Ra$_3$Sr$_3$Se$_2$O$_4$ (space group No. 2), constrained to the Ra$_3$Sr$_3$S$_2$O$_4$ lattice by mBEEF => calculated lowest direct band-gap energy E$_{dir}$ 2.777 eV
CsNaS (space group P-6m2) by DFT-HSE06 => calculated lowest direct band-gap energy E$_{dir}$ 2.860 eV, harmonic average of the effective mass of holes over crystal directions 0.883 m0, G$_H$ 9.99 GPa, polycrystalline Young's modulus (Hill) 25.61 GPa, elastic constant C$_{11}$ 40.41 GPa, elastic constant C$_{12}$ 19.34 GPa
RbReCl6 (space group R-3) by DFT-PBEsol => minimum optical phonon frequency ω$_{min}$ at the Γ point (imaginary modes negative) 40.83 cm-1
Mo2RuIr5Al4 (space group I4/mmm), -1.6% uniaxial strain along [100] by DFT-r2SCAN => cell volume per atom 13.7 Å3/atom
Pb$_4$HgSTe$_4$ (space group No. 160) by DFT (LDA) => ΔE$_f$ -0.33 eV atom⁻¹
Ba2SrIn3Sn3H3 (space group R3) by mBEEF => cell volume per atom 26.5 Å3/atom
GeSi$_9$ (space group No. 160) by HSEsol => cell volume per atom 20.1 Å3/atom
Pd$_2$Cu$_2$Sn (space group No. 107) by DFT-HSE06 => incompressibility 126 GPa
Cu$_2$HgIn$_2$SeS$_4$ (space group No. 8) by DFT (LDA) (remark: doubtful: it includes the strain energy of another functional's geometry) => ΔE$_{mix}$ vs. Cm Cu$_2$HgIn$_2$S$_5$ and Cm Cu$_2$HgIn$_2$Se$_5$ 4.950 meV atom⁻¹
CaF2 (space group Fm-3m) by DFT-PBEsol => ΔE$_f$ -3.96 eV atom⁻¹; vs experimental value: formation enthalpy -1215 kJ/mol, or -4.198 eV/atom (298.15 K)
Ba$_2$In$_3$Ge (space group No. 166) by DFT-r2SCAN => incompressibility 39 GPa
Hf2ZrTiN2 (space group Amm2) by DFT-HSE06 => near-Fermi-level density of states (DOS, window half-width ≈ 0.2 eV) 0.355 states/eV per atom
BeHg$_4$Te$_5$ (space group No. 82) by DFT-r2SCAN => ΔE$_f$ -0.24 eV atom⁻¹
MgZrAuZn (space group No. 216), constrained to the MgZrAuAg lattice by DFT-r2SCAN => nearest-neighbor distance averaged over all atoms 2.899 angstrom, average nearest-neighbor distance at the 8-coordinate Zn site 2.899 angstrom
rhombohedral BaBiO$_3$, ε_[0001] = +1.6%, uniaxial by rMS-RPBEl => calculated E$_{gap}$ 0.00 eV
Ba$_2$Ag$_2$Bi$_2$Se$_5$S (space group No. 6) by DFT-PBEsol (remark: doubtful) => harmonic average of the effective mass of holes over crystal directions 1.164 m0
InBr2Cl (space group C2) by r²SCAN+D4 => ΔE$_{mix}$ vs. C2/m InCl$_3$ and C2/m InBr$_3$ 2.283 meV atom⁻¹
Ta$_2$Sn (space group No. 139) by DFT-PBEsol => ΔE$_f$ -0.06 eV atom⁻¹
Cu$_8$Se$_3$O (space group No. 216) by MACE-MPA-0+D3(BJ) (machine-learned potential) => maximum phonon frequency at Γ (simulation cell) 456.4 cm-1
Zn$_2$ZrO$_4$ (space group No. 74) by DFT-r2SCAN => volumetric mass density 5.730 g/cm^3, nearest-neighbor distance averaged over all atoms 2.028 angstrom, lattice parameter a 5.995 angstrom, unit-cell parameter b 6.329 angstrom, c-axis length 8.737 angstrom, average Zn-site bond length (first coordination sphere) 2.083 angstrom
Ta$_2$VN$_3$ (space group No. 8) by DFT-HSE06 => near-Fermi-level density of states (DOS, window half-width ≈ 0.2 eV) 0.037 states/eV per atom
Ag2HgSnS2Se2 (space group C2) by DFT-HSE06 => calculated E$_{gap}$ 0.71 eV
ScInAl$_2$N$_4$ (space group No. 10), under 2 GPa by WC => calculated lowest direct band-gap energy E$_{dir}$ 1.914 eV
MnNi$_2$Al$_3$ (space group No. 123) by DFT-r2SCAN (remark: doubtful) => G$_H$ 72.53 GPa, polycrystalline Young's modulus (Hill) 183.5 GPa, elastic constant C$_{11}$ 187.8 GPa, elastic constant C$_{12}$ 84.95 GPa, elastic constant C$_{13}$ 116.8 GPa, elastic constant C$_{33}$ 158.0 GPa